First-principles data

With r2SCAN+rVV10, we obtain for BaGa2As2 in P21/c an electric field gradient Vzz at Ba of -2.75 ×10²¹ V/m², a quadrupole asymmetry parameter for barium of 0.78, a Ba quadrupolar coupling constant CQ (absolute value) of 15.7 MHz and a maximum barium nuclear quadrupole resonance (NQR) frequency of 8.61 MHz. Calculations on bismuth magnesium vanadium oxide (BiMg2VO6) in Cmcm with r2SCAN shifted to the HSE06 gap yield a refractive index in the long-wavelength limit of 2.00, an optical permittivity ε_opt of 3.99, an index of refraction n for 589 nm light of 2.05, a birefringence Δn at long wavelengths of 0.053, a birefringence at 589 nm of 0.062 and an Abbe's number of 26. Calculations on lanthanum iridium silicide (La2IrSi3) in P6/mmm with r2SCAN yield a 3p orbital population per Si atom (occupied states) of 2.9 and a mean energy of the filled silicon 3p states measured from the Fermi level of -3.24 eV. With r2SCAN, we obtain for the Rb-In-Bi compound Rb2In7Bi in P-4m2 an Im ε_inter at ħω = 0.5 eV of 45, an Im ε_inter at ħω = 0.75 eV of 25, an Im ε_inter at ħω = 1 eV of 21, an Im ε_inter at ħω = 1.25 eV of 19, an Im ε_inter at ħω = 1.5 eV of 15 and an Im ε_inter at ħω = 2 eV of 20. Calculations on Rh5Zn4In in P4/mmm with r2SCAN yield a colour parameter L* of 77, a redness (a*) of -1, a color parameter b* of -1 and a C* of 2. Calculations on rubidium bismuth sulfide (RbBiS2) in R-3m with r2SCAN+rVV10 yield a bulk/shear modulus ratio of 1.76, a longitudinal speed of sound of 3.85 km s⁻¹, a transverse elastic wave velocity vt of 2.19 km s⁻¹, a Debye sound velocity vD of 2.43 km s⁻¹, a Debye temperature TD of 238 K and an amorphous limit of the lattice thermal conductivity of 0.49 W/(m K). Calculations on thallium samarium dysprosium sulfide (Tl4SmDy3S8) in R-3m with HSE06 (remark: 4f levels left out) yield a computed fundamental gap including spin–orbit effects of 1.91 eV. Calculations on the Ca-In-Bi compound CaIn2Bi2 in I4/mmm with r2SCAN+rVV10 yield a ρ × λ (worst axis) of 21.2 ×10⁻¹⁶ Ω m². With HSE06, we obtain for cerium cobalt chloride (CeCoCl6) in P-1 a computed VBM–CBM gap of 2.59 eV. With r2SCAN+rVV10, we obtain for potassium cerium yttrium selenide (K3CeY2Se6) in C2/m a density of states effective mass for electrons of 1.6 mₑ, an effective density of states in the conduction band at 300 K of 4.9e+19 cm⁻³, a CB1–CB2 separation within the CBM spin channel of 0.03 eV, a spin splitting between the conduction band edges of 0.06 eV, a density of states effective mass of holes of 21 mₑ and a Nv at 300 K of 2.4e+21 cm⁻³. With r2SCAN, we obtain for the Nb-W-Mo compound Nb2W3Mo6 in C2/m a V/N of 16.1 Å3/atom. With r2SCAN, we obtain for BaZn3 in Pmmn a real relative permittivity (n² − k²) at 633 nm of -5.4 and an absorptive part ε2 of the complex permittivity for 633 nm light of 11. Calculations on RbGe2N3 in Cmc21 with r2SCAN yield an average electron effective mass of 0.23 mₑ. With r2SCAN, we obtain for the Ti-Pd-Cu compound Ti2Pd3Cu3 in R32 a plasma frequency of 3.56 eV, a root mean square (RMS) electron velocity on the Fermi surface of 3.67 ×10⁵ m/s, a λ × ρ0 of 15.7 ×10⁻¹⁶ Ω m², a smallest intraband plasma frequency of 3.40 eV, a highest plasma frequency ωp in any direction of 3.64 eV and a product of resistivity and electron mean free path along the most favourable axis of 15.3 ×10⁻¹⁶ Ω m². With r2SCAN, we obtain for MgRuGe4 in I4/mcm a stiffness coefficient c11 of 238 GPa, a stiffness coefficient c12 of 42.9 GPa, a stiffness coefficient c13 of 38.5 GPa, a stiffness coefficient c33 of 144 GPa, a stiffness coefficient c44 of 66.4 GPa and a stiffness coefficient c66 of 83.0 GPa. Calculations on PtCu14Zn in Amm2 with r2SCAN yield a computed VBM–CBM gap of 0.00 eV. With r2SCAN, we obtain for the Ni-Au-In compound Ni2Au2In in Imma a free-carrier plasma energy without interband screening of 4.94 eV, a lowest principal unscreened plasma frequency of 4.44 eV, a localized surface plasmon resonance quality factor −ε1/ε2 at 633 nm of 0.24, an opaque-surface solar absorptance α_sol of 37 %, a visible transmittance T_vis at a film thickness of 10 nm of 28 % and a width of the hyperbolic region of 0.00 eV. Calculations on At1 Pb2 Sb1 in R-3m with r2SCAN+rVV10 yield a Fermi-level density of states of 0.007 per eV per atom. With r2SCAN, we obtain for the Hf-Rh-In compound Hf2Rh3In in P-3m1 a reflectance at a wavelength of 450 nm of 41 %, a reflectance at a wavelength of 550 nm of 37 %, a reflectance at a wavelength of 633 nm of 38 % and a reflectance at a wavelength of 650 nm of 39 %. Calculations on yttrium rhodium germanide (Y2RhGe2) in C2/m with r2SCAN yield a V/N of 20.6 Å3/atom. Calculations on TbAl in Pbcm with r2SCAN yield a σ_abs/V for a small spherical nanoparticle in water at λ = 400–700 nm of 17 μm²/μm³ and a σ_abs/V for a small spherical nanoparticle in water at λ = 700–1350 nm of 4.6 μm²/μm³. With r2SCAN+rVV10, we obtain for magnesium zinc selenide (MgZnSe2) in Pmn2_1 a stiffness coefficient c11 of 94.6 GPa, a stiffness coefficient c12 of 30.7 GPa, a stiffness coefficient c13 of 48.2 GPa, a stiffness coefficient c22 of 94.4 GPa, a stiffness coefficient c23 of 51.3 GPa and a stiffness coefficient c33 of 76.0 GPa. With r2SCAN, we obtain for the Hf-Cu-Ga compound Hf2CuGa in Amm2 a 5d orbital population per Hf atom (occupied states) of 3.0, a mean energy of the filled hafnium 5d states measured from the Fermi level of -1.87 eV, a 3d orbital population per Cu atom (occupied states) of 9.6, a mean energy of the filled copper 3d states measured from the Fermi level of -3.58 eV, a 4s orbital population per Ga atom (occupied states) of 1.1 and a mean energy of the filled gallium 4s states measured from the Fermi level of -6.97 eV. With r2SCAN, we obtain for holmium nickel silicide (Ho3Ni6Si2) in Im-3m a real relative permittivity (n² − k²) at 633 nm of -13 and an absorptive part ε2 of the complex permittivity for 633 nm light of 28. Calculations on manganese titanium niobium oxide (MnTi2NbO8) in Cmmm with r2SCAN+U yield an E_hull of 21 meV/atom and a mass per unit volume of 4.74 g/cm3. With r2SCAN, we obtain for the La-Cu-Zn-Al compound La2CuZn4Al3 in P-4m2 a La 5d PDOS at EF (states/eV/La atom) of 0.98, a La 4f PDOS at EF (states/eV/La atom) of 0.078, a Cu 3d PDOS at EF (states/eV/Cu atom) of 0.12, a Zn 3d PDOS at EF (states/eV/Zn atom) of 0.013 and an Al 3p PDOS at EF (states/eV/Al atom) of 0.38. Calculations on the Hf-Pd-Zn compound Hf2PdZn6 in P-3m1 with r2SCAN yield a V/N of 15.7 Å3/atom. With r2SCAN+U, we obtain for copper zinc cobalt oxide (Cu3ZnCo4O12) in Im-3 an electric field gradient Vzz at O of -11.4 ×10²¹ V/m², a quadrupole asymmetry parameter for oxygen of 0.11, an O quadrupolar coupling constant CQ (absolute value) of 7.07 MHz and a maximum oxygen nuclear quadrupole resonance (NQR) frequency of 2.12 MHz. Calculations on NaAg2AuCl8 in P2/m with HSE06 yield a computed direct band gap of 1.69 eV and a computed fundamental gap including spin–orbit effects of 1.62 eV. Calculations on magnesium rhodium aluminum silicide (Mg4Rh2AlSi) in P-6m2 with r2SCAN yield a formation energy per atom of -0.54 eV per atom. Calculations on magnesium palladium silicide (Mg2Pd2Si3) in C2/m with r2SCAN yield a V/N of 15.9 Å3/atom. Calculations on samarium(III) phosphate in P2_1/c with r2SCAN yield a b-axis hole effective mass of 2.3 mₑ, a hole effective mass at 11 degrees from the crystallographic c direction of 7.6 mₑ and a hole effective mass at 11° from the normal to the bc plane of 9.8 mₑ.